{"formula": "diffusion of the pair of substitutional Cl and a vacancy on Ni sites along the Σ7 (321)[-111] symmetric tilt grain boundary in CsCl-type NiAl", "xc": "PBEsol", "remark": "not checked against measurements", "ΔE_seg (reference: same defect in bulk NiAl, negative = segregation favored) [eV]": -1.62}
{"formula": "diffusion of the Ni vacancy along the coincidence interface of NiAl(110) with O-terminated α-quartz SiO2(0001)", "case": "lattices matched 15:8 by surface cells, in-plane rotation 30°, SiO2 lattice strained to fit by 2.9% and 0.8%", "xc": "PBEsol", "remark": "the same calculation in r2SCAN missed its lab check; an idealized interface", "ΔE_seg (reference: same defect in bulk NiAl, negative = segregation favored) [eV]": -1.01}